Simulation summary

* non-crystalline In–Ga–Zn oxide with [In]:[Ga]:[Zn] = 1:4:1, In atom (neighbours O at 2.07, 2.08, 2.09, 2.10 and 2.29 Å; nearest metal Ga at 3.05 Å; 6.28 Å from the defect) at an O vacancy holding one H (charge 0; as H on metal; the missing O was bonded to 1 In, 1 Ga and 2 Zn; nearest metals Zn at 1.7 Å, Zn at 1.9 Å, Ga at 2.2 Å, In at 2.4 Å and Ga at 3.5 Å): HSE06 on r2SCAN geometries (remark: not checked against measurements; a learned potential made the glass; this method's Ga and In couplings were 30 to 70% too small in two measured radicals; the isotropic part lacks core polarization; this form is never the stable one in HSE06) ¹¹⁵In isotropic hyperfine coupling constant 90.0 MHz, ¹¹⁵In hyperfine interaction along the principal axis of weakest coupling 87.0 MHz, middle eigenvalue of the In-115 hyperfine matrix (ordered by magnitude) 87.0 MHz, ¹¹⁵In HFCC (largest-magnitude principal component) 96.0 MHz
* gas-phase dissociative ionization e⁻ + Ir(thd)(CO)2 → Ir(thd)(CO)⁺ + CO + 2 e⁻, thd: 2,2,6,6-tetramethyl-3,5-heptanedionato: B2GP-PLYP-D3(BJ)//ωB97X-D3(BJ) (remark: not checked against measurements; includes a large, rough spin-orbit shift) minimum energy thermochemically required for the reaction at 0 K 10.65 eV
* interstitial H in amorphous In-Ga oxide (In:Ga = 1:2), mean over 7 sites with 1 Ga around the site, Fermi level at the conduction band minimum, against ½H2: HSE06 hybrid DFT (remark: a learned potential made the glass; not checked against measurements) formation energy in charge state -1 (hydride configurations only for charge -1) 0.99 eV
* single-silanol-terminated (101) surface of α-cristobalite SiO2 with a hydroxyl density of 4.9 nm⁻², etch step (*CH2)(*O)2SiF + HF(g) + H2O(g) → (*CH2)(*O)SiF2 + *OH + H2O(g) (HF breaking the Si-O back bond, with H2O as the proton's relay; CH2 in place of one of the site's O neighbours), 1.63 nm² cell: rev-vdW-DF2//r2SCAN+rVV10 (remark: r2SCAN+rVV10 missed its lab check on barriers) activation energy Ea with respect to the adsorbed reactant state 1.34 eV, ETS (relative to separated reactants) 0.13 eV, reverse barrier height measured from the adsorbed product state 0.37 eV
* pair of neutral Br and La atoms in vacuum, lowest electronic state found, head-on collision, by centre-of-mass energy: scalar-relativistic ωB97M-V (remark: not checked against measurements) apsis of the collision at 1 eV 1.994 angstrom, apsis of the collision at 3 eV 1.925 angstrom, apsis of the collision at 10 eV 1.767 angstrom, apsis of the collision at 30 eV 1.541 angstrom, apsis of the collision at 100 eV 1.232 angstrom, apsis of the collision at 300 eV 0.944 angstrom
* tetragonal GeSi3 (space group P-4m2), Pd-on-Ge substitution, an ordered alloy: DD-RSH-CAM (remark: this method missed its lab check) highest stable charge state 1 e
* cubic germanium (space group Fd-3m), under a constant hydrostatic tension of 2 GPa, in tension along [100], other stresses relaxed, stress and strain counted from the hydrostatic state: r2SCAN meta-GGA transverse strain perpendicular to the loading direction and to [010] at 30% tensile strain -4.0 %, transverse strain perpendicular to the loading direction and to [010] at 32.5% tensile strain -5.0 %
* gas-phase reaction CoCp(CO)2 + Si(NH2)4 → Co(NHSi(NH2)3)(CO)2 + CpH, second reactant: a molecular model of an amino group; surface modeled: silicon nitride: ωB97M-V//ωB97X-D3(BJ) (remark: another of the model's groups binds in the highest saddle, which may lie too low) Eckart tunneling coefficient at the highest-lying TS of the triplet channel at 100 °C 1.9, Eckart tunneling coefficient at the highest-lying TS of the triplet channel at 200 °C 1.5, Eckart tunneling coefficient at the highest-lying TS of the triplet channel at 300 °C 1.3, Eckart tunneling coefficient at the highest-lying TS of the triplet channel at 400 °C 1.2
* the gas-phase reaction [Sc(SH)3]2 → 2 Sc(SH)3: a collision-limit estimate on ωB97M-V//PBE0-D3(BJ) (remark: not checked against measurements) upper limit of log10 k∞ (k∞ in s⁻¹) at 200 °C -3.9, upper limit of log10 k∞ (k∞ in s⁻¹) at 300 °C 0.3, upper limit of log10 k∞ (k∞ in s⁻¹) at 400 °C 3.3
* (NH2 + H)/Si(100)-(2×1) (one pair on each dimer, every NH2 on the same side of the row), etch step (*Si)2(*SiH)Si(NH2) + HF(g) + H2O(g) → (*Si)(*SiH)SiF(NH2) + *SiH + H2O(g) (HF breaking the Si-Si back bond, with H2O as the proton's relay), 1.18 nm² cell: transition-state theory on HSE06-D3(BJ)//r2SCAN+rVV10 with a ωB97M-V cluster correction (remark: r2SCAN+rVV10 missed its lab check on barriers) log10(k/s⁻¹) for barrier crossing from the adsorbed state at 25 °C -23.8, log10(k/s⁻¹) for barrier crossing from the adsorbed state at 250 °C -8.4, log10(k/s⁻¹) for barrier crossing from the adsorbed state at 600 °C -0.2
* gas-phase ligand exchange between TaBr5 and AlCl3 to form TaBr4Cl and AlBrCl2: PW6B95-D3(BJ)//ωB97X-D3(BJ) (remark: not checked against measurements) 298 K reaction enthalpy -0.3 kJ/mol
* wurtzite GaN doped with 16.7% La on the cation sites, stress-free, one quasi-random Ga40La8N48 cell: r2SCAN meta-GGA (remark: the same calculation in r2SCAN+rVV10 missed its lab check) ε∞ perpendicular to c 6.19, out-of-plane optical dielectric constant (parallel to c) 6.27
* gas-phase dissociative ionization e⁻ + cyclopentanone → C5H7O⁺ (SMILES O=C1[CH]CCC1) (rearranged) + H + 2 e⁻: ωB97M-V//ωB97X-D3(BJ) minimum energy thermochemically required for the reaction at 0 K 11.34 eV
* the aqueous equilibrium [Si(C3H2O4)(C3H3O4)(OH)(H2O)2] ⇌ [Si(C3H2O4)2(OH)(H2O)]⁻ + H2O + H⁺, ligand, in any protonation state: malonate: ωB97M-V/SMD//B3LYP-D4 with no outer waters and a literature proton hydration energy (remark: this method missed its lab check; the method's mean absolute error on like measurements is 4.1 log units) pKa value at 25 °C -8.4, ΔG° of reaction at 25 °C -48.1 kJ/mol
* Si (Fd-3m) with Ga on 1.85% of the Si sites (9.2×10²⁰ cm⁻³), periodic array of neutral dopants, at the undoped r2SCAN lattice, no spin-orbit coupling: LAK on r2SCAN geometries (remark: not checked against measurements) relative band velocity at EF (doped/undoped, with the dopant-array band-folding correction) 0.98, Fermi-surface spectral weight of the unfolded band 85 %, fraction of the band's weight on gallium at the Fermi surface 9.0 %, contribution of the replaced host atom to the band at the Fermi surface before doping 1.9 %
* cubic magnesium oxide (space group Fm-3m), P-on-O substitution, neutral, 1 unpaired electron, 1e20 defects/cm³: HSE06 (partly with r2SCAN force constants) + T-matrix and Boltzmann transport (remark: the same calculation in r2SCAN missed its lab check; leaves out scattering by the defect's spin or reorientation; the change in the bonds probably reaches beyond the atoms calculated) phonon thermal conductivity at 300 K with the defect's mass mismatch but unchanged force constants 52.5 W/m-K, κL (300 K, defect IFC perturbation only) 34.4 W/m-K
* amorphous form of Ga2O3, O atom (bonded to 3 Ga at 1.84 to 1.99 Å), defect-free, quenched sample 3: LAK on r2SCAN geometries (remark: such values missed their lab check; a learned potential made the glass) ¹⁷O quadrupole coupling constant (C_Q) 4.42 MHz
* crystalline germanium (Fd-3m) with 6.8×10²⁰ cm⁻³ of tin impurities occupying 1.56% of the lattice sites, periodic array of neutral dopants, at the undoped r2SCAN lattice, no spin-orbit coupling, conduction band edge taken at L: LAK on r2SCAN geometries (remark: not checked against measurements) cell volume times rms matrix element of the dopant potential between conduction states separated by 0.96 Å⁻¹ and lying 0.02 eV from the band edge 58 eV Å³
* NH2 adsorbed on amorphous Al2O3 with 7.2 F per nm², coverage 0.90 per nm², intact: r2SCAN+rVV10 (remark: one small patch, and a learned potential made the glass; the surface is metastable, as it has a lower form) E_def,surf 0.36 eV, adsorbate preparation energy 0.04 eV, adsorbate-slab interaction energy, excluding deformation energies -1.90 eV, non-local dispersion part of the adsorption energy -0.09 eV, ΔZPE_ads 0.14 eV, maximum harmonic frequency of the adsorbate 3548 cm⁻¹
* first TS of Al-N cleavage (AlN cluster model Al(OH)2(H2O)-NHAl(OH)2(H2O), etching species F⁻, aqueous), 3 further explicit waters, etchant at 1 mol/L, a path on which the metal first binds the new group; at this point: Al-F forms and 2 H transfers: B3LYP-D4/C-PCM Al(central)–N(leaving) bond length 1.938 angstrom, magnitude of the imaginary frequency ν‡ 202 cm⁻¹, Al···F distance for the bond being formed 2.315 angstrom, forming bond–leaving group bond angle 80 °
* gaseous HfCl(NMe2)2⁻, anion of: chlorobis(dimethylamido)hafnium: ωB97M-V//ωB97X-D3(BJ) spin multiplicity of the lowest electronic state 1
* TiN(111), with a full layer of O in the places of the next N, and H on one O in three, reaction O-H* + MoO2Br2 → O-MoOBr2(OH)*, 0.93 nm² cell: rev-vdW-DF2//r2SCAN+rVV10 (remark: r2SCAN+rVV10 missed its lab check on barriers; crowded by its periodic images; the adsorbed molecule is an ion) reaction barrier from the adsorbed state 0.07 eV
* gas-phase reaction Ir(hfac)(cod) + H2 → IrH(cod) + Hhfac, cod: 1,5-cyclooctadiene, hfac: hexafluoroacetylacetonato: PBE0-D3(BJ) (remark: not checked against measurements; the saddle lies below the separated products; oxidative addition wasn't searched) single-step enthalpy of the transition state relative to separated reactants at 298 K 85.6 kJ/mol, ΔS‡ (298 K, 1 bar), one step, relative to separated reactants -107 J/(mol K)
* clean Si(001)-2×1, strained by +1.5% in its plane, reaction Ge (adatom) + Si (top layer) → Ge (top layer) + Si (adatom) (an adatom's exchange into the top layer), 2.44 nm² cell: r2SCAN+rVV10 (remark: not checked against measurements; a bare dimer is flat rather than buckled in some state; on this stretched face a flat dimer may be lower) net energy change on reaction, ΔE 0.13 eV
* Langmuir–Hinshelwood step NH* + O* → OH* + N* on Al-terminated Al3Ti(110): harmonic transition-state theory on rev-vdW-DF2 (remark: this method missed its lab check on barriers) lg(kf/s⁻¹) at 200 °C, site-normalised, unit coverages 1.3, lg(kf/s⁻¹) at 300 °C, site-normalised, unit coverages 3.5, lg(kf/s⁻¹) at 400 °C, site-normalised, unit coverages 5.1, lg(k_rev/s⁻¹) at 300 °C, site-normalised, unit coverages 13.1
* gas-phase reaction CFCOH → CHF + CO: PBE0-D3(BJ) (remark: not checked against measurements) ΔH_298K of reaction 89.3 kJ/mol, ΔS_reaction (T = 298 K, P = 1 bar) 148 J/(mol K)
* ligand dissociation Ru(CH3C(CH)C(CH2)CH3)(CO)3* → Ru(CO)3* + CH3C(CH)C(CH2)CH3* on the (0001) facet of Ru: rev-vdW-DF2 (remark: this method puts whole depositions too far uphill) reaction energy at infinite separation of the adsorbed species -0.63 eV
* MoOBr2 adsorbed on Si-terminated Mo5Si3(110): detailed balance with unit sticking on optB88-vdW//rev-vdW-DF2 (remark: the same calculation in rev-vdW-DF2 missed its lab check on binding energies) base-10 logarithm of the desorption rate constant in s⁻¹ at 200 °C -24.1, base-10 logarithm of the desorption rate constant in s⁻¹ at 300 °C -16.5, base-10 logarithm of the desorption rate constant in s⁻¹ at 400 °C -11.2
* BH3 adsorbed on Mo(110) precovered with 10.7 O per nm², 1.12 nm² cell: rev-vdW-DF2 (remark: this method missed its lab check on clean surfaces; the layer has a lower arrangement that the search missed) chemisorption or physisorption energy (negative if bound) -2.05 eV, adsorption energy relative to that on the clean surface (positive = destabilized) 0.92 eV
* the gas-phase dissociative ionization e⁻ + SnF2Cl2 → SnF2Cl + Cl⁺ + 2 e⁻: CCSD(T)//ωB97X-D3(BJ) (remark: not checked against measurements) minimum energy thermochemically required for the reaction at 0 K 16.52 eV
* F on O's site in amorphous In-Ga-Zn oxide (In:Ga:Zn = 1:3:6), at an O site originally bonded to Zn at 1.97 Å, Zn at 1.97 Å, Zn at 1.98 Å, Zn at 2.07 Å: HSE06 hybrid DFT (remark: a learned potential made the glass; not checked against measurements; one site in one model) reaction energy for filling the oxygen vacancy with ½F2 (charge state 0 → +1, Fermi level at the CBM, negative if favorable) -4.26 eV, reaction energy for filling the oxygen vacancy with ½F2 (charge state +2 → +1, Fermi level at the CBM, negative if favorable) -4.85 eV
* the gas-phase ligand exchange AlCl3 + BH3 → AlHCl2 + BH2Cl: collision-limit rate theory on PW6B95-D3(BJ)//ωB97X-D3(BJ) (remark: not checked against measurements; no saddle was found, and the real rate may be far lower) log10 of the upper-bound bimolecular rate constant in cm³/(molecule·s) at 100 °C (high-pressure limit) -14.3, log10 of the upper-bound bimolecular rate constant in cm³/(molecule·s) at 200 °C (high-pressure limit) -13.0, log10 of the upper-bound bimolecular rate constant in cm³/(molecule·s) at 300 °C (high-pressure limit) -12.1, log10 of the upper-bound bimolecular rate constant in cm³/(molecule·s) at 400 °C (high-pressure limit) -11.5